Calculated properties

* HfWTi₂O₈ (hafnium tungsten titanium oxide) (P4̄m2), Mo atom occupying a W lattice site, sublattice concentration 1/4: DFT-PBEsol N(E) within ~0.4 eV of EF 0.201 states/eV per atom
* Ta₂TiC₃ (tantalum titanium carbide) (Pmmm), neutral Ti on the Ta site (site 2 of 3), 48-atom supercell: vdW-DF3-opt1 N(E) within ~0.4 eV of EF 0.313 states/eV per atom
* NbMoSn₄ intermetallic (I4/mcm), Al atom occupying a Sn lattice site, 6.25% Al doping: HISS N(E) within ~0.4 eV of EF 0.439 states/eV per atom
* ZrPtSe₂Te₂ (P3̄m1): r2SCAN+D3(BJ) N(E) within ~0.4 eV of EF 0.291 states/eV per atom
* Zr₂Ni₁₂Si₇ (zirconium nickel silicide) (P3̄), Ga atom occupying a Si lattice site (6-fold site), sublattice concentration 1/14: DFT-PBEsol (remark: doubtful: the average over energy may be far from the value at the Fermi level itself, and can even change the other way) N(E) within ~0.4 eV of EF 0.529 states/eV per atom
* MAX-phase Mo₂GaC, Na atom occupying a Mo lattice site, sublattice concentration 1/16: HISS N(E) within ~0.4 eV of EF 0.368 states/eV per atom
* MgScPt₄Si₂ (magnesium scandium platinum silicide) (Amm2), Au atom occupying a Pt lattice site (site 2 of 2), sublattice concentration 1/12: DFT-HSE06 N(E) within ~0.4 eV of EF 0.207 states/eV per atom
* PdNi₄AlP (palladium nickel aluminum phosphide) (P4/mmm), Co atom occupying a Pd lattice site, sublattice concentration 1/4: DFT-PBEsol (remark: doubtful: the average over energy may be far from the value at the Fermi level itself, and can even change the other way) N(E) within ~0.4 eV of EF 0.453 states/eV per atom
* FrRbO₄ (francium rubidium oxide) (C2/m): MN15-L N(E) within ~0.4 eV of EF 1.327 states/eV per atom
* ordered HfS₀.₅Te₁.₅ (Pm), P atom occupying a Te lattice site (site 2 of 3), sublattice concentration 1/12: rVV10 N(E) within ~0.4 eV of EF 0.237 states/eV per atom
* FeCoPd₄Ni₅ intermetallic (Cm): optPBE-vdW N(E) within ~0.4 eV of EF 1.150 states/eV per atom, spin polarization ratio near the Fermi energy -58.29 %, maximum local spin moment 2.895 μB
* AuAg8In3 (P3m1): DFT-HSE06 (remark: doubtful) N(E) within ~0.4 eV of EF 0.206 states/eV per atom
* L12 CrPt₃, Hf atom occupying a Pt lattice site, sublattice concentration 1/24: DFT-HSE06 N(E) within ~0.4 eV of EF 0.547 states/eV per atom, spin polarization ratio near the Fermi energy 18.50 %, maximum local spin moment 3.482 μB
* WV₂IrO₈ (tungsten vanadium iridium oxide) (Imm2), neutral vacancy on the O sublattice (site 2 of 4), 36-atom supercell: DFT-PBEsol N(E) within ~0.4 eV of EF 0.378 states/eV per atom, spin polarization ratio near the Fermi energy 53.86 %, net spin magnetic moment per cell 5.722 μB, maximum local spin moment 1.000 μB
* SrPt₂B (strontium platinum boride) (P3₂12), N atom occupying a B lattice site, sublattice concentration 1/9: r2SCAN+SOC N(E) within ~0.4 eV of EF 0.315 states/eV per atom
* LaPdMnGe₂ (lanthanum palladium manganese germanide) (I4̄m2), neutral Pd on the Ge site, 25-atom supercell: DFT-r2SCAN N(E) within ~0.4 eV of EF 0.418 states/eV per atom, spin polarization ratio near the Fermi energy 11.63 %, net spin magnetic moment per cell 20.32 μB, maximum local spin moment 4.071 μB